{"compound": "amorphous Al2O3 surface with an OH density of 7.2 nm⁻²", "system": "inhibitor layer of CF3C2H4SH (bound by CF3C2H4SH + OH* → C3H4SF3* + H2O), supercell area of 1.11 nm²", "method": "r²SCAN+rVV10", "remark": "this method missed its lab check on layers' densities and losses; one patch of a glass that a learned potential made; the full layer is unfavourable at 200 °C and 100 Pa; the slab has a lower form", "θ_sat, until sites run out or further molecules gain over 0.5 eV less than the first [molecules per nm²]": 2.7}
{"compound": "amorphous HfO2 surface with an OH density of 6.7 nm⁻²", "system": "inhibitor layer of acetylacetone (enol) (bound by Hacac + OH* → C5H7O2* + H2O), supercell area of 1.19 nm²", "method": "rev-vdW-DF2//r²SCAN+rVV10", "remark": "r2SCAN+rVV10 missed its lab check on layers' densities and losses; one patch of a glass that a learned potential made", "θ_sat, until sites run out or further molecules gain over 1.1 eV less than the first [molecules per nm²]": 3.3}
{"compound": "clean (110) facet of Mo", "system": "inhibitor layer of benzaldehyde (bound by benzaldehyde → C7H5O* + ½ H2), supercell area of 1.54 nm²", "method": "optB88-vdW//r²SCAN+rVV10", "remark": "r2SCAN+rVV10 missed its lab check on layers' densities and losses", "θ_sat, until sites run out or further molecules gain over 2.0 eV less than the first [molecules per nm²]": 2.6}
{"compound": "amorphous Si3N4 with 4.3 NH2 and 4.3 NH per nm²", "system": "inhibitor layer of ethanol (bound by EtOH → C2H5O* + H*, opening a bond of the surface), 1.16 nm² cell", "method": "optB88-vdW//r²SCAN+rVV10", "remark": "r2SCAN+rVV10 missed its lab check on layers' densities and losses; one more molecule would fit; one patch of a glass that a learned potential made; sensitive to the site; the slab has a lower form; this layer may not form", "θ_sat, until sites run out or further molecules gain over 1.0 eV less than the first [molecules per nm²]": 2.6}
{"compound": "amorphous SiO2 surface with an OH density of 4.1 nm⁻²", "system": "inhibitor layer of benzaldehyde (bound by benzaldehyde + H* → C7H7O*), supercell area of 1.45 nm²", "method": "HSE06-D3(BJ)//r²SCAN+rVV10", "remark": "r2SCAN+rVV10 missed its lab check on layers' densities and losses; one patch of a glass that a learned potential made; the slab has a lower form; this layer may not form", "θ_sat, until sites run out or further molecules gain over 0.5 eV less than the first [molecules per nm²]": 1.4}
{"compound": "amorphous MoO3 with 4.1 OH per nm² (a model of molybdenum's native oxide)", "system": "inhibitor layer of butanal (bound by butanal → C4H8O*), 1.46 nm² cell", "method": "optB88-vdW//r²SCAN+rVV10", "remark": "r2SCAN+rVV10 missed its lab check on layers' densities and losses; one patch of a glass that a learned potential made; some protons have moved; this layer may not form", "θ_sat, until sites run out or further molecules gain over 0.5 eV less than the first [molecules per nm²]": 4.8}
{"compound": "clean (111) facet of Cu", "system": "inhibitor layer of N,N-dimethylaniline (bound by PhNMe2 → C8H10N* + ½ H2), supercell area of 1.48 nm²", "method": "optB88-vdW//r²SCAN+rVV10", "remark": "r2SCAN+rVV10 missed its lab check on layers' densities and losses; the full layer is unfavourable at 200 °C and 100 Pa; this layer may not form", "θ_sat, until sites run out or further molecules gain over 0.5 eV less than the first [molecules per nm²]": 2.7}
{"compound": "clean (0001) facet of Ru", "system": "inhibitor layer of pyridine (bound by pyridine → pyridine*), supercell area of 1.57 nm²", "method": "RPBE//r²SCAN+rVV10", "remark": "r2SCAN+rVV10 missed its lab check on layers' densities and losses", "θ_sat, until sites run out or further molecules gain over 1.1 eV less than the first [molecules per nm²]": 3.2}
{"compound": "amorphous TiO2 with 4.1 OH per nm²", "system": "inhibitor layer of (dimethylamino)trimethylsilane (bound by SiMe3(NMe2) + H* → SiC3H9* + C2H7N), 1.46 nm² cell", "method": "optB88-vdW//r²SCAN+rVV10", "remark": "r2SCAN+rVV10 missed its lab check on layers' densities and losses; one patch of a glass that a learned potential made", "θ_sat, until sites run out or further molecules gain over 0.7 eV less than the first [molecules per nm²]": 3.4}
{"compound": "bare (100) face of TiN", "system": "inhibitor layer of N,N-dimethylaniline (bound by PhNMe2 → C8H10N* + ½ H2), supercell area of 1.78 nm²", "method": "optB88-vdW//r²SCAN+rVV10", "remark": "r2SCAN+rVV10 missed its lab check on layers' densities and losses; its electronic state is in doubt", "θ_sat, until sites run out or further molecules gain over 0.5 eV less than the first [molecules per nm²]": 2.2}
{"compound": "bare W(110)", "system": "inhibitor layer of trichloro(propyl)silane (bound by Si(nPr)Cl3 → SiC3H7* + 3 Cl*), 1.48 nm² cell", "method": "r²SCAN+rVV10", "remark": "this method missed its lab check on layers' densities and losses", "θ_sat, until sites run out or further molecules gain over 0.9 eV less than the first [molecules per nm²]": 1.3}
{"compound": "pristine C54-TiSi2(001)", "system": "inhibitor layer of acetylacetone (enol) (bound by Hacac → C5H7O2* + H*), supercell area of 1.57 nm²", "method": "RPBE//r²SCAN+rVV10", "remark": "r2SCAN+rVV10 missed its lab check on layers' densities and losses; the slab has a lower form", "θ_sat, until sites run out or further molecules gain over 1.7 eV less than the first [molecules per nm²]": 2.6}